First-principles data

crystal  symmetry  case  method  remark  result
trigonal Ti2N  P-31m  -  DFT-PBEsol  -  electronic DOS in a window of about ±0.2 eV centered on the Fermi energy 0.832 states/eV per atom; arithmetic mean of the Voigt and Reuss shear moduli 105.7 GPa; E_Hill 272.4 GPa; elastic stiffness c11 379.5 GPa; elastic stiffness c12 136.9 GPa; elastic stiffness c13 132.1 GPa
tetragonal CoRb2F4  I4/mmm  (001) surface plane, t_film = 6.8 Å  DFT-r2SCAN  -  electronic DOS in a window of about ±0.2 eV centered on the Fermi energy 0.624 states/eV per atom; degree of spin polarisation around EF -100 %; max. atomic spin moment ms 2.745 Bohr magnetons
NiPtFe4  -  (110)-oriented film, ~8 Å thick, indexed on the ordered crystal's axes  WC  -  electronic DOS in a window of about ±0.2 eV centered on the Fermi energy 1.086 states/eV per atom; degree of spin polarisation around EF -68.70 %; max. atomic spin moment ms 2.862 Bohr magnetons
monoclinic MoSi3C4  Cm  (010) surface plane, t_film = 4.6 Å  DFT-r2SCAN  -  electronic DOS in a window of about ±0.2 eV centered on the Fermi energy 0.161 states/eV per atom
tetragonal NbRuO4  P-42_1m  (100) surface plane, t_film = 4.8 Å  SG4  -  electronic DOS in a window of about ±0.2 eV centered on the Fermi energy 0.245 states/eV per atom
tetragonal In8CuAgNi2  P422  (110) surface plane, t_film = 4.6 Å  DFT-PBEsol  doubtful  electronic DOS in a window of about ±0.2 eV centered on the Fermi energy 0.631 states/eV per atom
orthorhombic GaCu2Pt5  Pbam  (100) surface plane, t_film = 5.4 Å  r2SCAN+SOC  -  electronic DOS in a window of about ±0.2 eV centered on the Fermi energy 0.897 states/eV per atom
tetragonal Mo5Nb2Ta  I4/mmm  (100) surface plane, t_film = 9.0 Å  r2SCAN+SOC  -  electronic DOS in a window of about ±0.2 eV centered on the Fermi energy 0.733 states/eV per atom
La3Bi2S  P-3m1  -  DFT (LDA)  -  electronic DOS in a window of about ±0.2 eV centered on the Fermi energy 0.408 states/eV per atom
Zr2Ag4Zn3  Fmmm  -  DFT-PBEsol  -  electronic DOS in a window of about ±0.2 eV centered on the Fermi energy 0.407 states/eV per atom
trigonal Al2C  P-3m1  (11-20) surface plane, t_film = 4.6 Å  DFT-r2SCAN  -  electronic DOS in a window of about ±0.2 eV centered on the Fermi energy 0.365 states/eV per atom
monoclinic Sn3NbS8  P2/m  isolated sheet, 1-layer slab  HSE06+D3(BJ)  doubtful: the cells may differ in a second way, such as a distortion that only some of them made, so their differences needn't come from the stated change  electronic DOS in a window of about ±0.2 eV centered on the Fermi energy 0.131 states/eV per atom
Ir3Rh  P63/mmc  (0001) surface, 11.0 Å film  HSEsol  -  electronic DOS in a window of about ±0.2 eV centered on the Fermi energy 0.844 states/eV per atom
monoclinic AuPd6Sb2  C2/m  -  DFT-PBEsol  -  electronic DOS in a window of about ±0.2 eV centered on the Fermi energy 0.469 states/eV per atom; arithmetic mean of the Voigt and Reuss shear moduli 24.59 GPa; E_Hill 70.20 GPa; isotropic Poisson ratio (VRH) 0.427; speed of sound (longitudinal, polycrystalline) 3.961 km s⁻¹; vt (polycrystal) 1.413 km s⁻¹
orthorhombic Ni2La2Ca  Cmmm  (100) surface plane, t_film = 8.3 Å  DFT (LDA)  -  electronic DOS in a window of about ±0.2 eV centered on the Fermi energy 0.999 states/eV per atom
monoclinic VNbTa3  C2/m  (010) surface plane, t_film = 4.5 Å  DFT-r2SCAN  -  electronic DOS in a window of about ±0.2 eV centered on the Fermi energy 1.350 states/eV per atom